Calculated properties

| Crystal | Symmetry | Functional | Volume [Å³ per atom] |
|---|---|---|---|
| tetragonal CaRuSi2 | #123 | HSE12+SOC | 16.0 |
| trigonal TaWMo2S8 | #156 | rVV10 | 18.9 |